Within PBEsol, KIrS2 (#166) is found to have a softest optical mode frequency at q = 0 (negative if unstable) of 109.1 cm^-1.
A 2D sheet of As4S3Te3 was studied in r²SCAN+D3(BJ) (remark: doubtful), where its electron affinity χ equals 5.02 eV.
Within LDA, platinum substituting for ruthenium (Pt_Ru) in RuAl5 (#140) (1 in 8) is found to have an electronic DOS in a window of about ±0.4 eV centered on the Fermi energy of 0.423 states/eV per atom.
Within HISS, the (11-20) surface plane of MgLa2VO6 (#148) (5.5 Å film) is found to have a calculated bandgap energy of 4.38 eV.
Germanium substituting for gallium (Ge_Ga) (site 4 of 4) in Ga4SeS3 (#187) (1 in 24) was studied in rVV10 (remark: doubtful), where its net magnetic moment of the simulation cell (spin only) equals 0.250 μ_B and its maximum local spin moment equals 0.039 μ_B.
Cadmium substituting for germanium (Cd_Ge) (site 2 of 3) in IrGe4 (#152) (1 in 24) was studied in AM05, where its electronic DOS in a window of about ±0.4 eV centered on the Fermi energy equals 0.287 states/eV per atom.
Within optB88-vdW, a neutral vanadium vacancy (Vac_V) in V2Ir3Zn (#123) (24-atom cell) is found to have an electronic DOS in a window of about ±0.4 eV centered on the Fermi energy of 0.765 states/eV per atom.
A neutral titanium vacancy (V_Ti) in ScTiPd2 (#123) (32-atom cell, from the pure elements) was studied in PET-OMAD-S (machine-learned potential), where its energy of formation equals 1.53 eV.
Within PBEsol, Cs2BaSrTe2F2 (#99) (remark: doubtful) is found to have an orientationally averaged effective hole mass (harmonic average) of 1.062 m_e.
The (0001) surface of NbAu4 (R-3m) (11.9 Å film) was studied in r2SCAN, where its electron work function equals 4.93 eV.
A neutral selenium vacancy (Vac_Se) (site 6 of 7) in a sheet of V2Pt3S3Se7 (30-atom cell) was studied in GAM (remark: doubtful: the moment doesn't fit the electron count, so bands are partly filled on this k-mesh), where its calculated energy gap between occupied and unoccupied states equals 0.000 eV.
Within PBEsol, the (11-20) surface plane of CdHgS2 (#156) (6.2 Å film) is found to have a surface energy of 0.32 J m-2.
Within r2SCAN, a slab cut parallel to the (110) plane of lanthanum dititanate (about 12 Å thick (on the ordered crystal's own axes)) is found to have a calculated bandgap energy of 4.49 eV.
Cs2PbSbH (#11) was studied in PET-MAD-S 1.6 (machine-learned potential), where its enthalpy of formation equals -0.44 eV per atom.
Within HISS, the (010) surface plane of Ag2TlAsS4 (#23) (13.6 Å film) (remark: doubtful: the cells may differ in a second way, such as a distortion that only some of them made, so their differences needn't come from the stated change) is found to have a calculated bandgap energy of 2.46 eV.
The (100) surface plane of perovskite NaCoF3 (5.6 Å film) was studied in HSEsol (remark: not the ground state), where its maximum local spin moment equals 2.661 μ_B.